Simulation summary

crystal, symmetry, case, theory, result
NbMnRuGa, F-43m, -3% biaxial strain in the (001) plane, PBEsol+DMFT, largest lasting moment of a d shell in the paramagnet 1.115 μB; largest instantaneous moment of a d shell 2.189 μB; mass enhancement of the quasiparticles 1.878
NbO2 (niobium(IV) oxide), Fm-3m, -, PBEsol+DMFT, largest lasting moment of a d shell in the paramagnet 0.898 μB; largest instantaneous moment of a d shell 1.482 μB
Pt6CoCr, P4mm, -, PBEsol+DMFT, largest lasting moment of a d shell in the paramagnet 3.359 μB; largest instantaneous moment of a d shell 3.646 μB
Ag2NiCo, P-6m2, -, PBEsol+DMFT, largest lasting moment of a d shell in the paramagnet 1.689 μB; largest instantaneous moment of a d shell 1.890 μB
InTi2Ge, P4/mmm, -, PBEsol+DMFT, largest lasting moment of a d shell in the paramagnet 0.139 μB; largest instantaneous moment of a d shell 1.630 μB; mass enhancement of the quasiparticles 1.213
Ag2ZnPd4, Immm, keeping the Pd4Ag2Hg lattice, PBEsol+DMFT, largest lasting moment of a d shell in the paramagnet 0.017 μB; largest instantaneous moment of a d shell 0.560 μB; mass enhancement of the quasiparticles 1.016
CoNiCu, P3m1, at 4 GPa, PBEsol+DMFT, largest lasting moment of a d shell in the paramagnet 0.877 μB; largest instantaneous moment of a d shell 1.615 μB; mass enhancement of the quasiparticles 2.256
Al5Co6Nb, Cmmm, -, PBEsol+DMFT, largest lasting moment of a d shell in the paramagnet 0.277 μB; largest instantaneous moment of a d shell 1.697 μB; mass enhancement of the quasiparticles 1.533